When Ag₂MgGeTe₄ in I4̄2m, #121 is calculated with r²SCAN+rVV10, the mass density is 5.43 g/cm³, the signed distance to the hull of all other phases (positive above) is 37 meV/atom and the E_coh is 3.06 eV/atom. When MgInN₂(112) in I4̄2d, #122 is calculated with r²SCAN+rVV10, the surface energy γ is 0.6 J m⁻². When Au₄Ge₃ in I4̄3d, #220 is calculated with DFT (PBEsol), the magnetic moment per atom is 0.0 μB per atom. We ran r2SCAN meta-GGA on MgTiN₂(010) in Pnma, #62 and found that its VBM depth below vacuum is 4.8 eV. We ran r²SCAN+rVV10 on KZnGaAs₂(100) in Pnma, #62 and found that its VBM depth below vacuum is 2.7 eV. When SOF2 in P21/c is calculated with HSE06+D3, the volume per atom is 17 Å3/atom. We ran r2SCAN meta-GGA on the (10-10) surface of wurtzite BeS in P63mc and found that its surface energy γ is 0.6 J m⁻². When ZnGa2GeN4 in I-42m (temperature: 300, grain: 20) is calculated with r2SCAN meta-GGA, the maximum directional lattice thermal conductivity at room temperature from the Boltzmann transport equation with r2SCAN is 91.95 W/m-K, the direction-averaged phonon thermal conductivity of the isotopically pure crystal at room temperature from the Boltzmann transport equation with r2SCAN is 98.08 W/m-K, the proportion of heat-carrying phonon scattering due to four-phonon interactions in an r2SCAN BTE calculation at room temperature is 3.4 %, the Λ_50 at room temperature (phonon BTE, r2SCAN) is 354.9 nm, the aa component of the lattice thermal conductivity tensor at room temperature (BTE with r2SCAN force constants) is 86.93 W/m-K and the b-axis κ_l at room temperature obtained by solving the BTE with the r²SCAN functional is 86.93 W/m-K.